Calculated properties

wolframite-type InVO₄ (space group #13); r²SCAN; average distance from V to its 6 nearest neighbors: 1.896 Å